Calculations on TaNa2CsO4 (P3_121, trigonal) with r²SCAN yield an energy of formation of -2.4 eV/atom.

Calculations on RbIrS2 (R-3m) with r2SCAN+rVV10 yield a calculated least direct gap of 1.66 eV.

Calculations on Zn3YP3 (R3m, rhombohedral) with r²SCAN (remark: without LO-TO splitting) yield a top optical phonon of 353 cm-1.

With PBEsol, we obtain for ZrNiBe4 (P-6m2) an energy of formation of -0.3 eV/atom.

With HSE06, we obtain for MgCa4Li5As5 (R3m, rhombohedral) a calculated band gap of 1.8 eV.

Calculations on VTl3Se4 (I-43m, cubic) with r2SCAN+rVV10 yield a net moment of 0.0 μB/atom.

Calculations on Zn2Cu3Li (P-62m, hexagonal) with r²SCAN yield a density of 7.40 g/cm³, an energy above competing phases of 32 meV/atom, a cohesive energy of 2.79 eV/atom and a states at Fermi level of 0.26 per eV per atom.

With a learned potential, Reuss's bound at 300 K, on a structure that the potential relaxed and DFT didn't, we obtain for PdLuAs (P-62m, hexagonal) a Reuss bulk modulus at 300 K by a learned potential of 119 GPa.

Calculations on LaFrO2 (Pna2_1, orthorhombic) with HSE06 yield an energy of formation of -2.5 eV/atom.

With r2SCAN+rVV10 with independent particles and HSE06's gap, we obtain for Nb2AgLiO6 (Cc, monoclinic) (gap: HSE06, wavelength: 1310, thickness: 500) a spread of the onset of absorption between polarisations of 0.23 eV, an absorption coefficient at 1310 nm of 0.00 per μm, a limiting solar efficiency of a film 500 nm thick of 2.1 %, an electronic permittivity by independent particles of 5.33 and a Abbe number of 17.6.

Calculations on TlPdRa (P-62m, hexagonal) with isotropic Eliashberg theory in PBEsol yield a superconducting temperature by isotropic Eliashberg theory of 1.2 K.

With PBEsol, Reuss's bound at 300 K, we obtain for NbZrSi (I4/mmm, tetragonal) a Reuss bulk modulus at 300 K by PBEsol of 157 GPa.

With linear response in r2SCAN, we obtain for Os4TcNb4Y (P4/mmm, tetragonal) an electron-phonon coupling λ in r2SCAN of 0.56.

Calculations on cubic barium yttrium tantalate with r2SCAN+rVV10 yield a density of 7.09 g/cm³, an energy above competing phases of -92 meV/atom and a cohesive energy of 6.97 eV/atom.

With r²SCAN, we obtain for MoP3 (Pnma, orthorhombic) a root-mean-square Fermi velocity of 3.37 10⁵ m/s.

Calculations on Ir5CuZn2B2 (P4/mbm) with a learned potential, Reuss's bound at 300 K, on a structure that the potential relaxed and DFT didn't yield a Reuss bulk modulus at 300 K by a learned potential of 241.8 GPa.

Calculations on Cu3Rb3Sb2 (R-3m, rhombohedral) with HSE06 yield a calculated least direct gap of 1.88 eV, a density of 4.45 g/cm³ and an energy above competing phases of 1 meV/atom.

With r²SCAN, we obtain for TlSc2N (P6_3/mmc, hexagonal) an energy of formation of -1.3 eV/atom.

With r2SCAN+rVV10, we obtain for CaTe2O5 (Fmm2) a calculated band gap of 3.0 eV.

With anisotropic Eliashberg theory in PBEsol, we obtain for BiPtBaAs (Cmcm, orthorhombic) a superconducting temperature by anisotropic Eliashberg theory of 1.3 K.

Calculations on OsK2ONI5 (Pnma, orthorhombic) with r2SCAN+rVV10 yield a volume of 33 Å³/atom.

With r²SCAN, we obtain for CeNCl (P4/nmm, tetragonal) a volume of 18 Å³/atom.

With r2SCAN+rVV10, we obtain for RuRaCl6 (R-3m, rhombohedral) a largest atomic moment of 1.29 μB, a magnetisation of 0.00 T and a lead of parallel spins over the best other order of -16 meV per magnetic atom.

Calculations on CoReB (Pnma, orthorhombic) (wavelength: 450, thickness: 10) with PBEsol, from the optical spectrum yield a plasma energy of the free electrons of 2.83 eV.